[MACE-MPA-0 (machine-learned potential)] Pd2Sn (P-62m), (10-10) surface, 12.8 Å film: specific surface energy = 1.15 J m-2
[GGA-PBEsol] ScAgSe2 (P-3m1), (10-10) face, slab thickness = 13.4 Å: ionization potential = 5.28 eV
[PET-MAD-S 1.6 (machine-learned potential)] HfNb11 (Cmmm): E_f = 0.01 eV atom⁻¹
[HISS] Sc4InC2S (P-6m2), (11-20) surface, 6.7 Å film: calculated band-gap energy = 0.00 eV
[rev-vdW-DF2] Ag2CrBr6 (R-3), 2D slab, 1L: E_f = -0.64 eV atom⁻¹
[HSE] YZr5Zn6 (Immm), neutral vacant Zr site (VZr) (site 1 of 3), cell size N_atoms = 24: DOS within ~0.4 eV of EF = 0.588 states/eV per atom
[r²SCAN] CaPd2PAs (I4mm), Bi substituting for As, 1 in 9: substitution energy = 1.19 eV
[HSE] TaPd6Zn (P4/mmm), neutral vacant Pd site (VPd) (next to 8 Pd and 4 Zn), cell size N_atoms = 32: DOS within ~0.4 eV of EF = 0.219 states/eV per atom
[r²SCAN+D3(BJ)-ATM] orthorhombic silicon diselenide, vanadium on the Si site, substitution level 1/12: total spin moment ms of the cell = 1 Bohr magnetons, largest atomic spin magnetic moment = 1.109 Bohr magnetons
[GGA-PBEsol] Co8Mn3AlGa4 (Pm-3m): E_f = -0.29 eV atom⁻¹
[HSE] tantalum nitride (I4_1md), (110) face, slab thickness = 17.4 Å: electron affinity χ = 2.36 eV
[GGA-PBEsol] MgSc4Ir2Cu (R-3m), neutral Cu-on-Mg antisite, 32-atom cell, from the pure elements: formation enthalpy = -0.49 eV